C2H6 on unpassivated TiN(100), not dissociated, surface concentration 0.86E14 cm-2 / r2SCAN+rVV10 / shortest adsorbate–surface H–Ti distance: 2.47 Å / largest adsorption-induced change in C-H bond length: 0.007 Å / largest C-C bond length change, adsorbed minus free molecule: -0.002 Å
amorphous In-Ga-Zn oxide (In:Ga:Zn = 1:2:1), In atom (bonded to 6 O; 3.13 Å from the defect) at interstitial H (charge -1; as H on metal; nearest metals Zn at 1.6 Å, Ga at 1.8 Å, In at 3.1 Å, Ga at 3.2 Å and Ga at 3.2 Å) / LAK on r2SCAN geometries (remark: such values missed their lab check, which had only other elements; a learned potential made the glass; usually not the lowest form at this charge) / ¹¹⁵In C_Q: 302 MHz
zinc-blende SiGe (space group F-43m), interstitial C, an ordered alloy, charge -1, spin 1/2, about Cs symmetry / r2SCAN on HSE06 geometries / total spin-up minus spin-down population of the C atoms: 0.02 electrons / total spin-up minus spin-down population of the Ge atoms: 0.67 electrons / total spin-up minus spin-down population of the Si atoms: 0.31 electrons
Rh (elemental rhodium) (space group Fm-3m), randomly distributed H interstitials, concentration of 5.8 per 100 host sites / DFT (PBEsol) / density ρ: 12.6 g/cc / (V − V_perfect)/V_perfect at equal number of lattice sites (uncertainty ≥ 0.5 pp): 1.1 %
reaction MoOCl4* + SiCl3* → MoOCl3* + SiCl4* on the Si-terminated tetragonal MoSi2(112) surface / optB88-vdW//rev-vdW-DF2 (remark: this method puts whole depositions too far uphill; the surface itself rearranges) / reaction energy with each species adsorbed separately: 0.19 eV
a-InGaZnO (In:Ga:Zn = 3:1:2), O atom (bonded to 2 In and 1 Zn at 1.93 to 2.13 Å), melt-quench model no. 3, without defects / LAK on r2SCAN geometries (remark: such values missed their lab check; a learned potential made the glass) / NQCC C_Q for ¹⁷O: 5.02 MHz
aqueous cleavage of the Si-O bond of Si(OH)2F-OSi(OH)3 (a cluster model of SiO2) by water (helped by NH4⁺), 3 additional explicit water molecules, 1 M etchant, associative mechanism / PBE0-D3(BJ)/SMD//B3LYP-D4 (remark: this method missed its lab check; the change with temperature is unreliable) / log10 k (Eyring, per bond, k in s⁻¹, 80 °C, 1 M etchant): 2.6
thermal ALD of RhSi on Si-terminated MnP-type RhSi(011) (axes b < a < c) from Rh(CH2CHCH2)3, then Si3H8, doses: 10 Pa for 2 s then 100 Pa for 10 s, with 5 s purges / a mean-field microkinetic model on optB88-vdW//rev-vdW-DF2 (worse than guessing on published processes) (remark: this model missed its lab check; growth from the precursor alone may be false; the precursor already loosens a ligand as it lands; the model has no sink for the precursor's carbon, so any that stays limits growth; self-limited growth) / net per-cycle Rh growth at 200 °C: 3.9 atoms/nm² / net per-cycle Si growth at 200 °C: 5.2 atoms/nm² / net per-cycle Rh growth at 300 °C: 3.8 atoms/nm² / net per-cycle Si growth at 300 °C: 5.1 atoms/nm²
Na/1H-WS2 free-standing monolayer with two adjacent top-face S monovacancies (one Na atom) / RPBE on r2SCAN+rVV10 geometries (remark: the same calculation in r2SCAN+rVV10 missed its lab check) / −ΔE_ads at the most stable site, relative to the free atom: 1.73 eV / transition-state energy relative to the isolated atom, for passage through the sheet: 6.00 eV / relative energy of the deepest site (zero: adatom on pristine sheet): -1.31 eV / energy difference between the penetration transition state and an adatom on the pristine sheet, positive if the transition state is higher: 6.41 eV
amorphous HfO2 film surface with an areal OH density of 6.7/nm², reaction O-H* + Ru(tmm)(CO)3 → O-Ru(CO)3(tmm·H)* (Ru(tmm)(CO)3 = tricarbonyl(trimethylenemethane)ruthenium) at a full inhibitor layer of trimethoxy(propyl)silane (bound by Si(nPr)(OMe)3 + H* → SiC5H13O2* + CH4O; 2.5 per nm²), supercell area of 1.19 nm² / HSE06-D3(BJ)//r2SCAN+rVV10 (remark: not checked against measurements; from a constrained structure, not a true saddle; one patch of a glass that a learned potential made) / ETS relative to the separated reactants: 3.58 eV / activation barrier from the adsorbed state: 4.09 eV / change in transition-state energy on inhibition, inhibited minus uninhibited, most favourable site on each surface: 3.18 eV
amorphous-phase InGaZnO4, Zn atom (bonded to 4 O; 3.93 Å from the defect) at an O vacancy holding two H (charge 0; as two H on metals; the missing O was bonded to 1 In and 2 Ga; nearest metals Ga at 2.0 Å, Ga at 2.0 Å, In at 2.4 Å, Zn at 2.9 Å and Zn at 3.0 Å) / HSE06 on r2SCAN geometries (remark: such values missed their lab check; a learned potential made the glass) / ⁶⁷Zn quadrupole coupling constant (C_Q): 28.4 MHz
gaseous SiH2(nPr)⁻, singlet, anion of: dihydrido(propyl)silicon / ωB97X-D3(BJ) / Hirshfeld charge on Si: -0.34 e / Hirshfeld net atomic charge of each hydrogen atom bonded only to the central silicon atom: -0.16 e / Hirshfeld charge on the propyl ligand: -0.34 e
Al2O3(0001) (α phase, clean surface), ordered monolayer of the thiol C6H6S (R-SH → RS* + H*, R = phenyl, H* on a surface anion), Γ = 2.56 molecules nm⁻², 1/cell / optB88-vdW on rev-vdW-DF2 geometries (remark: this kind of calculation missed its lab check; such changes were mostly too negative) / work function shift ΔΦ on coating (vacuum-level step, excluding band bending): -0.51 eV
scission of CH3NC(CH3)NCH2* into CH2NC(CH3)NCH2* and H* on the (100) face of the δ phase of Ni2Si terminated by Ni (axes b < a < c) / RPBE//rev-vdW-DF2 / Ea from the adsorbed reactant: 1.39 eV / apparent activation energy relative to the gas-phase reactant: -0.08 eV
Ru(0001)-p(2×2)-O (θ = 1/4, hcp sites), Si atom (in SiH; bonded to H, and to 3 Ru of the surface) of reacted SiH4 (split into SiH2 (on Ru) and 2 × H (on Ru)), 0.99 nm⁻² coverage / r2SCAN on r2SCAN+rVV10 geometries (remark: other products may be lower) / Q_Bader of Si (ground state): 1.69 e / final-state Bader charge of Si, including the core-hole charge: 0.52 e / increase in the adsorbate's Bader electron population with the core hole (an overestimate of the charge transfer): 1.84
LiAg2Al (space group Fm-3m) / hybrid DFT (HSE06) (remark: not checked against measurements) / ρλ at constant λ: 8.73 ×10⁻¹⁶ Ω m²